Q: What does DFT-r2SCAN give for the AlMgCa6(103) surface (space group I4/mmm, #139) (half a layer of Mg termination above Ca)?
A: The outward relaxation of surface Mg atoms relative to the slab center is -0.02 Å.

Task: estimate the r2SCAN+rVV10 result for the TiZr2Te6(20-1) surface (space group C2/m, #12) (3 Te termination above Zr2Ti).
Answer: outward relaxation of surface Te atoms relative to the slab center 0.02 Å

Task: estimate the DFT-r2SCAN result for the (110) surface of Pt3Ga (space group I4/mcm) (ending in half a plane of Pt over Pt).
Answer: outward relaxation of surface Pt atoms relative to the slab center -0.28 Å

Task: estimate the DFT-r2SCAN result for the SnYF7(10-1) surface (space group P2_1/c, #14) (YF2 termination above 3 F).
Answer: outward relaxation of surface F atoms relative to the slab center 0.08 Å and outward relaxation of surface Y atoms relative to the slab center -0.48 Å

Q: What does DFT-r2SCAN give for the (001) surface of TmZnSn2 (space group P4/nmm) (ending in half a plane of Sn over Tm)?
A: The outward relaxation of surface Sn atoms relative to the slab center is -0.10 Å.

Q: What does DFT-r2SCAN give for the (001) surface of Tb4Fe3B6 (space group C2/m) (ending in half a plane of Fe over 2 Tb)?
A: The outward relaxation of surface Fe atoms relative to the slab center is -0.28 Å.

Task: estimate the DFT-r2SCAN result for the W2AgYO8(11-1) surface (space group C2/m, #12) (Ag termination above half a layer of O, half a layer of O and O).
Answer: outward relaxation of surface Ag atoms relative to the slab center -0.41 Å

Q: What does DFT-r2SCAN give for the alpha-strontium phosphate(0001) surface (Sr termination above 3 O)?
A: The outward relaxation of surface Sr atoms relative to the slab center is -0.15 Å.

Task: estimate the DFT-r2SCAN result for the (101) surface of CuBe2GaSe4 (space group I-42m) (ending in half a plane of Cu over Se).
Answer: outward relaxation of surface Cu atoms relative to the slab center -0.71 Å

Q: What does DFT-r2SCAN give for the (01-12) facet of CaPtF6 (calcium hexafluoroplatinate) (space group R-3, #148) (F termination above 2 F)?
A: The outward relaxation of surface F atoms relative to the slab center is -0.02 Å.

Task: estimate the DFT-r2SCAN result for the (010) surface of W3B (space group Cmcm) (ending in B over 2 W).
Answer: outward relaxation of surface B atoms relative to the slab center -0.59 Å

Q: What does DFT-r2SCAN give for the (10-2) surface of CsLa(SO4)2 (space group P21/c) (ending in O over O, O and SO)?
A: The outward relaxation of surface O atoms relative to the slab center is 0.04 Å.

Q: What does DFT-r2SCAN give for the NiTmGe2(131) surface (space group Cmcm, #63) (Ni termination above Ge)?
A: The outward relaxation of surface Ni atoms relative to the slab center is -0.37 Å.

Task: estimate the DFT-r2SCAN result for the (100) surface of NiSbS (space group P213) (ending in SbS over Ni).
Answer: outward relaxation of surface S atoms relative to the slab center -0.09 Å and outward relaxation of surface Sb atoms relative to the slab center 0.06 Å

Q: What does DFT-r2SCAN give for the InPd2Er2(201) surface (space group P4/mbm, #127) (Pd termination above Er)?
A: The outward relaxation of surface Pd atoms relative to the slab center is -0.19 Å.

Q: What does r2SCAN+U give for the MnBa2O3(010) surface (space group C2/c, #15) (2 Ba termination above 2 O)?
A: The outward relaxation of surface Ba atoms relative to the slab center is -0.10 Å.

Task: estimate the r2SCAN+rVV10 result for the SrP15(1-10) surface (space group P-1, #2) (P termination above 2 P (out of 5 P), 2 P, P, 3 P (out of 5 P) and 3 P).
Answer: outward relaxation of surface P atoms relative to the slab center 0.17 Å

Task: estimate the DFT-r2SCAN result for the Ta2TiO6(001) surface (space group P4_2/mnm, #136) (half a layer of TiO2 termination above TaO2).
Answer: outward relaxation of surface Ti atoms relative to the slab center -0.40 Å

Task: estimate the DFT-r2SCAN result for the VZnSF5(100) surface (space group P-1, #2) (half a layer of F termination above half a layer of F, half a layer of V, half a layer of F, F, half a layer of F and S).
Answer: outward relaxation of surface F atoms relative to the slab center -0.15 Å

Q: What does DFT-r2SCAN give for the U2O2Cl5(110) surface (space group Cmmm, #65) (Cl termination above UO)?
A: The outward relaxation of surface Cl atoms relative to the slab center is 0.25 Å.

Task: estimate the DFT-r2SCAN result for the Nb2Cu3O8(12-2) surface (space group P-1, #2) (CuO3 termination above CuNb2O2).
Answer: outward relaxation of surface O atoms relative to the slab center 0.01 Å and outward relaxation of surface Cu atoms relative to the slab center -0.07 Å

Task: estimate the r2SCAN+rVV10 result for the ordered Hg0.5Cd0.5Se(010) surface (space group Cm, #8) (HgCdSe2 termination above HgCdSe2).
Answer: outward relaxation of surface Hg atoms relative to the slab center -0.58 Å, outward relaxation of surface Cd atoms relative to the slab center -0.55 Å and outward relaxation of surface Se atoms relative to the slab center 0.22 Å

Task: estimate the DFT-r2SCAN result for the (100) facet of lammerite (copper(II) arsenate) (Cu termination above half a layer of O and O).
Answer: outward relaxation of surface Cu atoms relative to the slab center -1.11 Å

Task: estimate the DFT-r2SCAN result for the Al8Mn4Sc(110) surface (space group I4/mmm, #139) (half a layer of Mn termination above 2 Al).
Answer: outward relaxation of surface Mn atoms relative to the slab center 0.14 Å

Task: estimate the DFT-r2SCAN result for the Ba3Si6O12N2(0001) surface (space group P-3, #147) (half a layer of Ba termination above Ba and 3 O).
Answer: outward relaxation of surface Ba atoms relative to the slab center -0.64 Å

Task: estimate the DFT-r2SCAN result for the AuNdSb(10-14) surface (space group P6_3/mmc, #194) (Au termination above Sb).
Answer: outward relaxation of surface Au atoms relative to the slab center -0.61 Å

Q: What does DFT-r2SCAN give for the CuCs2F6(100) surface (space group I4/mmm, #139) (2 F termination above Cs2CuF2)?
A: The outward relaxation of surface F atoms relative to the slab center is -0.15 Å.

Q: What does DFT-r2SCAN give for the (0001) surface of BaSn2 (space group P-3m1) (ending in half a plane of Ba over Sn)?
A: The outward relaxation of surface Ba atoms relative to the slab center is -0.49 Å.

Task: estimate the r2SCAN+rVV10 result for the (001) facet of VMoO5 (vanadyl molybdate) (space group P4/n, #85) (O termination above V and 4 O).
Answer: outward relaxation of surface O atoms relative to the slab center 0.07 Å

Q: What does DFT-r2SCAN give for the Al3CuP2Se2(001) surface (space group P-4m2, #115) (half a layer of Cu termination above Se)?
A: The outward relaxation of surface Cu atoms relative to the slab center is -1.21 Å.

Q: What does DFT-r2SCAN give for the (103) surface of PuPd2Si2 (space group I4/mmm) (ending in Pd over Si)?
A: The outward relaxation of surface Pd atoms relative to the slab center is -0.28 Å.

Task: estimate the r2SCAN+rVV10 result for the antiperovskite SnSr3O(110) surface (space group Pm-3m, #221) (half a layer of Sr termination above SrSnO).
Answer: outward relaxation of surface Sr atoms relative to the slab center -0.40 Å